DFT results

1. orthorhombic NaTaO3 (Pnma): r2SCAN elastic stiffness constant C$_{11}$ 269 GPa, elastic stiffness constant C$_{12}$ 75.3 GPa, elastic stiffness constant C$_{13}$ 86.1 GPa, elastic stiffness constant C$_{22}$ 309 GPa, elastic stiffness constant C$_{23}$ 32.6 GPa, elastic stiffness constant C$_{33}$ 250 GPa